DFT results

Compound, Case, Theory, Remark, ΔrH(298 K) [kJ/mol]
Ru(CH₂CHCH₂)₂(cod)(g) + BH₃(g) → RuH(CH₂CHCH₂)(cod)(g) + BH₂CH₂CHCH₂(g), "cod: 1,5-cyclooctadiene", PBE0-D3(BJ)//ωB97X-D3(BJ), not checked against measurements, 37.8